First-principles data

r2SCAN+rVV10 gives indium monosulfide (InS) in R3m an average QTAIM charge of In of 0.89 e and an average QTAIM charge of S of -0.89 e.
DFT-r2SCAN predicts that SnGaAgSc in Pmmm has an Ag–Sn nearest-neighbor distance of 3.00 Å and a Sc–Ga nearest-neighbor distance of 3.00 Å.
r2SCAN shifted to the HSE06 gap gives VThO4Br in C2/m a n(0) of 2.07, an electronic dielectric constant of 4.30, a refractive index at 589 nm of 2.15, an optical birefringence (λ → ∞) of 0.204, a birefringence at a wavelength of 589 nm of 0.232 and an Abbe number Vd of 20.
r2SCAN+rVV10 predicts that In4GaBr5 in I4/m has a Ga–Br nearest-neighbor distance of 3.03 Å and an In–Br nearest-neighbor distance of 3.07 Å.
r2SCAN+SOC gives Na2FrF3 in I4/mmm a spin-splitting energy ΔE (VB) of 0.00 meV, a spin-splitting parameter α of the valence band of 0.00 eV Å, a conduction-band spin splitting of 0.00 meV and a conduction-band spin-splitting constant α of 0.00 eV Å.
DFT-r2SCAN gives AlCo3Fe5Nb3 in P3m1 a magnetization M of 1.16 Bohr magnetons per atom.
DFT-r2SCAN gives Cu6Sr2Ge2P3 in I4/mmm a size of the Ge NMR quadrupolar coupling CQ of 52.7 MHz and a Ge NQR frequency ν_NQR (highest line) of 8.78 MHz.
r2SCAN+rVV10 shifted to the HSE06 gap predicts that Hg3Nb2SO4F10 in Fdd2 has a n(0) of 1.92, an electronic dielectric constant of 3.67, a refractive index at 589 nm of 2.02, an optical birefringence (λ → ∞) of 0.221, a birefringence at a wavelength of 589 nm of 0.317 and an Abbe number Vd of 10.
r2SCAN+rVV10 shifted to the HSE06 gap gives rubidium dichloroiodide (RbICl2) in R-3m an ordinary index no at 589 nm (E ⊥ c) of 1.71 and a refractive index along the c axis at 589 nm of 2.49.
DFT-HSE06 gives Ir2FeSi in Cmcm a theoretical bandgap of 0.00 eV.
DFT-r2SCAN predicts that Al3Ti5Hf in P63/mcm has a theoretical bandgap of 0.00 eV.
DFT-r2SCAN predicts that Ca5Cu2In in I4/mcm has an avg. Bader vol. (Ca) of 17.7 Å^3, an avg. Bader vol. (Cu) of 37.2 Å^3 and an avg. Bader vol. (In) of 67.0 Å^3.
DFT-r2SCAN gives Zn15Rh in P-6m2 a resistivity–mean free path product along the worst axis of 13.9 ×10⁻¹⁶ Ω m².
DFT-r2SCAN predicts that AlIn3Ca6 in P21/m has a Ca–Al nearest-neighbor distance of 3.06 Å and a Ca–In nearest-neighbor distance of 3.22 Å.
DFT-r2SCAN gives VFeMg6O8 in Cmmm a TCW of -332 K.
r2SCAN+rVV10 gives Rb3CaNp2S6 in C2/m a total spin moment (SOC included) of 6.73 μB per formula unit.